Simulation summary

compound & symmetry & case & theory & remark & result \\
\hline
Mg4ZnS5 & R3m & - & r2SCAN+rVV10 & - & r2SCAN Boltzmann-transport lattice thermal conductivity κ$_{l}$ along the best-conducting direction at room temperature 20.36 W/mK \\
Sr$_{3}$P$_{2}$O$_{2}$S$_{6}$ & No. 147 & - & HSE06 & - & theoretical min. direct gap 4.08 eV; crystallographic density D$_{x}$ 3.06 g/cm^3; energy relative to competing phases 47 meV atom⁻¹ \\
Hf$_{4}$N$_{3}$ & No. 160 & - & r2SCAN & - & ratio of the second-largest to the largest principal plasma energy 1; flat-surface solar absorptance 44 %; luminous transmittance in daylight (200 nm film) 0.00 %; Q$_{LSP}$ (−ε′/ε″) at 555 nm 0.19; 555 nm reflectivity 52 %; polarised reflectance contrast ΔR at 555 nm 8 points \\
SrAl$_{2}$Se$_{4}$ & No. 66 & - & r2SCAN+rVV10 & - & crystallographic density D$_{x}$ 4.09 g/cm^3; energy relative to competing phases -74 meV atom⁻¹; cohesive energy (E$_{coh}$) 4.36 eV atom⁻¹ \\
Pd$_{4}$Pt$_{4}$Sn & No. 139 & - & r2SCAN+rVV10 & - & a-axis plasma frequency 5.24 eV; b-axis plasma energy ħω_p 5.24 eV; Drude plasma frequency for E ∥ c 5.99 eV; max. eigenvalue of the ω$_{p}$ tensor 5.99 eV \\
ZnBe$_{2}$Se$_{3}$ & No. 36 & (310) surface plane & r2SCAN+rVV10 & - & surface energy γ 0.6 J/m^2 \\
YAu2Zn9 & I41/amd & - & r2SCAN & - & shear modulus of elasticity 46 GPa; elastic modulus (E) 120 GPa \\
NaPrPb & No. 194 & - & Meep, on r2SCAN & - & ER of the wire-grid polarizer (WGP) at 248 nm 21.7 dB; transmittance of the wire-grid polariser at a wavelength of 248 nm 46 % \\
Fe$_{3}$Ni & No. 194 & (10$\bar{1}$3) surface plane & r2SCAN & perhaps lowered by a distortion & surface energy γ 2.2 J/m^2 \\
Ac$_{3}$Fe$_{2}$O$_{9}$ & No. 164 & - & r2SCAN+U & - & maximum local moment m$_{max}$ 3.09 μ_B; saturation magnetisation μ_0M_s 0.45 T; magnitude of the spin polarisation P at the Fermi energy 100 %; energy of the lowest non-ferromagnetic order relative to the ferromagnetic state 10 meV per magnetic atom \\
LiNdSb$_{2}$ & No. 129 & - & r2SCAN & - & bulk modulus K 53 GPa \\
Rb3SbSe4 & Pnma & - & DD-r2SCANH with spin-orbit coupling & - & difference between the lowest direct and fundamental band gaps (E$_{dir}$ − E$_{g}$) in DD-r2SCANH 0.00 eV \\